At the r²SCAN level, CdSeO₃ (space group #62) shows a centre of the most intense infrared absorption band of 663 cm-1, an integrated intensity of the strongest infrared absorption band of 738 km/mol, a total IR intensity of 2606 km/mol and a maximum polar LO phonon wavenumber of 797 cm-1.

According to r²SCAN, Ba₃SiO₅ (space group #215) has a centre of the most intense infrared absorption band of 858 cm-1, an integrated intensity of the strongest infrared absorption band of 2851 km/mol, a total IR intensity of 6101 km/mol and a maximum polar LO phonon wavenumber of 914 cm-1.

According to r²SCAN, Be₂Sn₂AsP₃ (space group #5) has a centre of the most intense infrared absorption band of 562 cm-1, an integrated intensity of the strongest infrared absorption band of 651 km/mol, a total IR intensity of 2432 km/mol and a maximum polar LO phonon wavenumber of 581 cm-1.

According to r²SCAN, MgNb₄O₁₀ (space group #1) has a centre of the most intense infrared absorption band of 552 cm-1, an integrated intensity of the strongest infrared absorption band of 2711 km/mol, a total IR intensity of 26696 km/mol and a maximum polar LO phonon wavenumber of 875 cm-1.

At the r2SCAN+U and HSE06 level, Ti2VO2(PO4)2 (space group P21/c) shows a centre of the most intense infrared absorption band of 1021 cm-1, an integrated intensity of the strongest infrared absorption band of 2617 km/mol, a total IR intensity of 20514 km/mol and a maximum polar LO phonon wavenumber of 1230 cm-1.

According to r²SCAN, Li2SrSiO4 (space group P3121) has a centre of the most intense infrared absorption band of 898 cm-1, an integrated intensity of the strongest infrared absorption band of 656 km/mol, a total IR intensity of 4432 km/mol and a maximum polar LO phonon wavenumber of 977 cm-1.

At the r²SCAN level, cubic K₂Sn₂O₃ shows a centre of the most intense infrared absorption band of 531 cm-1, an integrated intensity of the strongest infrared absorption band of 2897 km/mol, a total IR intensity of 5159 km/mol and a maximum polar LO phonon wavenumber of 701 cm-1.

At the r2SCAN+rVV10 and r2SCAN level, Se₂S (space group #1) shows a centre of the most intense infrared absorption band of 356 cm-1, an integrated intensity of the strongest infrared absorption band of 8.05 km/mol, a total IR intensity of 20.9 km/mol and a maximum polar LO phonon wavenumber of 377 cm-1.

At the r2SCAN+U and HSE06 level, Mn₂VF₆ (space group #136) shows a centre of the most intense infrared absorption band of 395 cm-1, an integrated intensity of the strongest infrared absorption band of 945 km/mol, a total IR intensity of 2175 km/mol and a maximum polar LO phonon wavenumber of 519 cm-1.

At the r2SCAN+rVV10 and r2SCAN level, K₂Sn₂S₅ (space group #15) shows a centre of the most intense infrared absorption band of 217 cm-1, an integrated intensity of the strongest infrared absorption band of 463 km/mol, a total IR intensity of 2686 km/mol and a maximum polar LO phonon wavenumber of 364 cm-1.

According to r²SCAN, Cd₄Al₆O₁₂S (space group #217) has a centre of the most intense infrared absorption band of 819 cm-1, an integrated intensity of the strongest infrared absorption band of 5611 km/mol, a total IR intensity of 13295 km/mol and a maximum polar LO phonon wavenumber of 893 cm-1.

At the r²SCAN level, Tl₂TiF₆ (space group #164) shows a centre of the most intense infrared absorption band of 543 cm-1, an integrated intensity of the strongest infrared absorption band of 1955 km/mol, a total IR intensity of 3646 km/mol and a maximum polar LO phonon wavenumber of 642 cm-1.

According to r²SCAN, RbLi2Ga2(BO3)3 (space group P2/c) has a centre of the most intense infrared absorption band of 1235 cm-1, an integrated intensity of the strongest infrared absorption band of 2830 km/mol, a total IR intensity of 11250 km/mol and a maximum polar LO phonon wavenumber of 1448 cm-1.

According to r2SCAN+U and HSE06, cubic perovskite TlCoF₃ has a centre of the most intense infrared absorption band of 190 cm-1, an integrated intensity of the strongest infrared absorption band of 658 km/mol, a total IR intensity of 1308 km/mol and a maximum polar LO phonon wavenumber of 446 cm-1.

According to r2SCAN and HSE06, orthorhombic CuFe₂S₃ has a centre of the most intense infrared absorption band of 357 cm-1, an integrated intensity of the strongest infrared absorption band of 324 km/mol, a total IR intensity of 1513 km/mol and a maximum polar LO phonon wavenumber of 407 cm-1.

According to r2SCAN+rVV10 and HSE06, Pb₂Cu(OH)₄Cl₂ (space group #99) has a centre of the most intense infrared absorption band of 3626 cm-1, an integrated intensity of the strongest infrared absorption band of 2319 km/mol, a total IR intensity of 6867 km/mol and a maximum polar LO phonon wavenumber of 3652 cm-1.